First-principles data

formula; symmetry; case; method; remark; result
RbKSe3; Cmc21, orthorhombic; on the lattice of RbKS3; DFT-r2SCAN; -; hole effective mass (harmonic mean over directions) 1.329 m0
Sr2TiSnO6; I4/m, tetragonal; -1.5% biaxial strain in the (100) plane; DFT-PBEsol; doubtful; hole effective mass (harmonic mean over directions) 1.651 m0
Al2CaS4; Fd-3m, cubic; -; DFT-PBE; -; hole effective mass (harmonic mean over directions) 1.820 m0
Cu2GaAlO4; P-3m1, trigonal; -; DFT-PBEsol; doubtful; hole effective mass (harmonic mean over directions) 2.284 m0
Pb3Ti2ZrO9; P4/mmm, tetragonal; -; revPBE; -; hole effective mass (harmonic mean over directions) 1.664 m0
ordered Cd0.75Zn0.25F2; Cmmm, orthorhombic; -; DFT-PBE; doubtful; hole effective mass (harmonic mean over directions) 1.681 m0
HfGeO4; Cmmm, orthorhombic; on the lattice of HfSiO4; DFT (LDA); -; hole effective mass (harmonic mean over directions) 1.537 m0
B6N5P; Cm; -; DFT-PBE; -; hole effective mass (harmonic mean over directions) 0.343 m0
Cd3Hg2S4Se; R3m, rhombohedral; -; DFT-r2SCAN; -; hole effective mass (harmonic mean over directions) 0.159 m0
Zn2GaAl3O8; Cm; -2% uniaxial strain along [001]; vdW-DF-C09; doubtful; hole effective mass (harmonic mean over directions) 1.516 m0
Pb2SnTiO6; R3m, rhombohedral; +0.8% uniaxial strain along [0001]; DFT (LDA); -; hole effective mass (harmonic mean over directions) 0.902 m0
ZrSnO4; C2; +1% biaxial strain in the (001) plane; DFT-PBEsol; doubtful; hole effective mass (harmonic mean over directions) 3.301 m0
ordered AlP0.25Sb0.75; Pmm2, orthorhombic; -1% biaxial strain in the (001) plane; PBE+D3; -; "hole effective mass (harmonic mean over directions) 0.317 m0; energy difference ΔE with respect to the unstrained lattice 1.575 meV atom⁻¹; mean biaxial stress (tension positive) -0.940 GPa"
ZrSi2O6; C222, orthorhombic; at 1.5 GPa; DFT-r2SCAN; doubtful; hole effective mass (harmonic mean over directions) 1.884 m0
ordered ZnS0.5Se0.5; P3m1, trigonal; -1.5% biaxial strain in the (0001) plane; MS2; -; hole effective mass (harmonic mean over directions) 0.360 m0
ZrPtS4; C2/m, monoclinic; +0.8% uniaxial strain along [001]; SCAN; -; hole effective mass (harmonic mean over directions) 0.817 m0